Simulation summary

BiSeI [Pnma] was studied in r²SCAN+rVV10, where its normalized first moment of the occupied I 5p projected density of states about the VBM equals -1.48 eV.